Computed values

USeS (space group Pnma); r²SCAN; U-6d N(E$_{F}$) per eV per U atom: 0.001; U-5f N(E$_{F}$) per eV per U atom: 0.041; Se-4p N(E$_{F}$) per eV per Se atom: 0.004; S-3p N(E$_{F}$) per eV per S atom: 0.002
SnZn$_{2}$Au$_{9}$Ca$_{2}$ (space group C222); r²SCAN; Ca-3d N(E$_{F}$) per eV per Ca atom: 0.40; Au-5d N(E$_{F}$) per eV per Au atom: 0.088; Zn-3d N(E$_{F}$) per eV per Zn atom: 0.008; Sn-5s N(E$_{F}$) per eV per Sn atom: 0.14; Sn-5p N(E$_{F}$) per eV per Sn atom: 0.50